Computed values

Q: What does r2SCAN give for VO2F (vanadium dioxide fluoride) (Cc, No. 9) (remark: signs depend on the cell's orientation)?
A: The Pockels tensor component r13 is 10.1 pm/V, the Pockels tensor component r21 is -9.52 pm/V, the Pockels tensor component r62 is 6.05 pm/V and the Pockels tensor component r11 is 4.47 pm/V.

Q: What does r2SCAN give for γ-CaP2O6 (Cc) (remark: signs depend on the cell's orientation)?
A: The Pockels tensor component r13 is -0.11 pm/V, the Pockels tensor component r62 is -0.10 pm/V, the Pockels tensor component r33 is 0.07 pm/V and the Pockels tensor component r31 is 0.05 pm/V.

Q: What does r2SCAN give for Sn4CaSr3O12 (Pm, No. 6) (remark: signs depend on the cell's orientation)?
A: The Pockels tensor component r62 is 0.25 pm/V, the Pockels tensor component r11 is -0.23 pm/V, the Pockels tensor component r42 is 0.23 pm/V, the Pockels tensor component r21 is 0.15 pm/V, the Pockels tensor component r51 is 0.15 pm/V and the Pockels tensor component r13 is 0.14 pm/V.

Task: estimate the r2SCAN result for HfTaP3O12 (R3c, No. 161) (remark: signs depend on the cell's orientation).
Answer: Pockels tensor component r33 1.36 pm/V, Pockels tensor component r22 -0.64 pm/V, Pockels tensor component r13 -0.47 pm/V and Pockels tensor component r51 -0.10 pm/V

Q: What does r2SCAN give for melilite-type ZnBa2Ge2O7 (remark: signs depend on the cell's orientation)?
A: The Pockels tensor component r41 is 0.78 pm/V and the Pockels tensor component r63 is 0.23 pm/V.

Q: What does r2SCAN give for GaZnON (Pmc21, No. 26) (remark: signs depend on the cell's orientation)?
A: The Pockels tensor component r13 is 3.72 pm/V, the Pockels tensor component r51 is 2.91 pm/V, the Pockels tensor component r33 is 1.48 pm/V, the Pockels tensor component r23 is 0.87 pm/V and the Pockels tensor component r42 is 0.52 pm/V.

Q: What does r2SCAN give for Au3Y3Sb4 (I-43d, No. 220) (remark: signs depend on the cell's orientation)?
A: The Pockels tensor component r41 is -1.69 pm/V.

Task: estimate the r2SCAN and r2SCAN+rVV10 result for Se2F (P1) (remark: signs depend on the cell's orientation).
Answer: Pockels tensor component r13 -20.7 pm/V, Pockels tensor component r11 16.3 pm/V, Pockels tensor component r53 10.9 pm/V, Pockels tensor component r31 8.86 pm/V, Pockels tensor component r51 -8.36 pm/V and Pockels tensor component r12 -6.61 pm/V

Q: What does r2SCAN and r2SCAN+rVV10 give for CsC4O3SF9 (P21, No. 4) (remark: signs depend on the cell's orientation)?
A: The Pockels tensor component r32 is -0.39 pm/V, the Pockels tensor component r43 is -0.24 pm/V, the Pockels tensor component r63 is -0.20 pm/V, the Pockels tensor component r41 is 0.09 pm/V, the Pockels tensor component r61 is -0.08 pm/V and the Pockels tensor component r12 is 0.05 pm/V.

Task: estimate the r2SCAN and r2SCAN+rVV10 result for SrIn(BF4)F2 (P1) (remark: signs depend on the cell's orientation).
Answer: Pockels tensor component r43 0.42 pm/V, Pockels tensor component r52 -0.31 pm/V, Pockels tensor component r21 -0.31 pm/V, Pockels tensor component r42 0.20 pm/V, Pockels tensor component r53 0.19 pm/V and Pockels tensor component r63 -0.16 pm/V

Q: What does r2SCAN give for WMgYNaO6 (P21, No. 4) (remark: signs depend on the cell's orientation)?
A: The Pockels tensor component r12 is 2.08 pm/V, the Pockels tensor component r41 is -0.79 pm/V, the Pockels tensor component r52 is -0.63 pm/V, the Pockels tensor component r32 is 0.50 pm/V, the Pockels tensor component r61 is 0.30 pm/V and the Pockels tensor component r22 is 0.10 pm/V.

Q: What does r2SCAN and r2SCAN+rVV10 give for HfP2S6 (Fdd2) (remark: signs depend on the cell's orientation)?
A: The Pockels tensor component r23 is 4.35 pm/V, the Pockels tensor component r42 is 3.71 pm/V, the Pockels tensor component r33 is -3.60 pm/V, the Pockels tensor component r13 is 1.62 pm/V and the Pockels tensor component r51 is 0.42 pm/V.